{"formula": "Y₂NS", "sg": "R3m", "xc": "DFT (LDA)", "density of states within about 0.2 eV of the Fermi level [states/eV per atom]": 0.463, "mean Fermi velocity [10⁵ m/s]": 3.671}
{"formula": "Sn2MoSiO6", "sg": "R3", "xc": "r2SCAN+rVV10", "density of states within about 0.2 eV of the Fermi level [states/eV per atom]": 0.373, "spin polarisation near the Fermi level [%]": 100}
{"formula": "ordered Ga₀.₇₅Al₀.₂₅As₀.₂₅Sb₀.₇₅", "sg": "P3m1", "case": "-1% uniaxial strain along [11-20]", "xc": "DFT (LDA)", "density of states within about 0.2 eV of the Fermi level [states/eV per atom]": 0.039, "energy relative to the unstrained cell [meV/atom]": 0.746, "uniaxial stress, positive in tension [GPa]": -0.920}
{"formula": "Cu3O", "sg": "P-31m", "case": "at 3 GPa", "xc": "AM05", "density of states within about 0.2 eV of the Fermi level [states/eV per atom]": 0.233}
{"formula": "SrCaLa₂Rh", "sg": "P4/mmm", "xc": "vdW-DF-cx", "density of states within about 0.2 eV of the Fermi level [states/eV per atom]": 0.998}
{"formula": "BeMn₃Se₄", "sg": "R3m", "case": "on the lattice of BeZn3Se4", "xc": "SOGGA", "density of states within about 0.2 eV of the Fermi level [states/eV per atom]": 0.439, "spin polarisation near the Fermi level [%]": -32.71, "largest spin moment on one atom [μB]": 4.197}
{"formula": "Sc₂ZnAl₃", "sg": "Pmm2", "xc": "AM05", "density of states within about 0.2 eV of the Fermi level [states/eV per atom]": 0.485}
{"formula": "FeNi2HgN", "sg": "P4/mmm", "xc": "DFT-PBEsol", "remark": "doubtful: two programs disagree under PBEsol", "density of states within about 0.2 eV of the Fermi level [states/eV per atom]": 0.877, "spin polarisation near the Fermi level [%]": -37.12}
{"formula": "ScRh₂PtB", "sg": "P4/mmm", "xc": "SCAN", "density of states within about 0.2 eV of the Fermi level [states/eV per atom]": 0.058}
{"formula": "Cu2Sb-type manganese aluminum germanide", "case": "-1% uniaxial strain along [001]", "lab value": "unstrained MnAlGe (Cu2Sb type, P4/nmm): ordered moment = 1.7 μB (for Mn, M(I) site)", "xc": "DFT-PBEsol", "density of states within about 0.2 eV of the Fermi level [states/eV per atom]": 0.573, "spin polarisation near the Fermi level [%]": -54.19, "largest spin moment on one atom [μB]": 1.756, "energy relative to the unstrained cell [meV/atom]": 1.198, "uniaxial stress, positive in tension [GPa]": -2.364}
{"formula": "Ra₂YMoO₆", "sg": "Fm-3m", "case": "+0.75% biaxial strain in the (001) plane", "xc": "GAM", "density of states within about 0.2 eV of the Fermi level [states/eV per atom]": 0.465, "energy relative to the unstrained cell [meV/atom]": 1.104, "mean in-plane stress, positive in tension [GPa]": 1.818}
{"formula": "Ca₂LaAlN", "sg": "P4/mmm", "xc": "MS0", "density of states within about 0.2 eV of the Fermi level [states/eV per atom]": 0.683}
{"formula": "BaCdCu", "sg": "P-6m2", "xc": "DFT (LDA)", "density of states within about 0.2 eV of the Fermi level [states/eV per atom]": 0.630, "mean Fermi velocity [10⁵ m/s]": 5.654}
{"formula": "Fe₇Co", "sg": "R-3m", "xc": "DFT-PBEsol", "density of states within about 0.2 eV of the Fermi level [states/eV per atom]": 0.871, "spin polarisation near the Fermi level [%]": 34.36, "largest spin moment on one atom [μB]": 2.453}
{"formula": "Zr₃VCN", "sg": "Imm2", "xc": "DFT (LDA)", "density of states within about 0.2 eV of the Fermi level [states/eV per atom]": 0.557}
{"formula": "Ta₂CO", "sg": "P3m1", "xc": "AM05", "density of states within about 0.2 eV of the Fermi level [states/eV per atom]": 0.166, "mean Fermi velocity [10⁵ m/s]": 3.386}